With r2SCAN meta-GGA, we obtain for FeGe (Immm) an energy by which FM order is favored over the best competing order of -35 meV per magnetic atom.
With r2SCAN meta-GGA, we obtain for O₁₄Sc₇Y₃ (P1) a G-modulus of 98 GPa and a Young's modulus (Y) of 248 GPa.
Calculations on Se₄Sn₂Zr (Pbam) with r²SCAN+rVV10 yield a calculated VBM–CBM gap of 0.70 eV.
Calculations on Al₂BeN₄Si (Pc) with r2SCAN meta-GGA yield a calculated VBM–CBM gap of 5.75 eV.